Simulation summary

According to r2SCAN, an O atom (bonded to 1 In and 3 Zn; 3.61 Å from the defect) at an O vacancy (charge +2; the missing O was bonded to 1 In and 2 Zn; nearest metals Zn at 1.9 Å, Zn at 2.3 Å, In at 2.4 Å, Zn at 3.3 Å and In at 3.3 Å) in melt-quenched amorphous InGaZnO4 (quench rate 270 K/ps) (remark: such values missed their lab check; a learned potential made the glass) has a ¹⁷O NMR quadrupolar coupling parameter C_Q of 2.01 MHz and an electric field gradient asymmetry parameter of 0.76.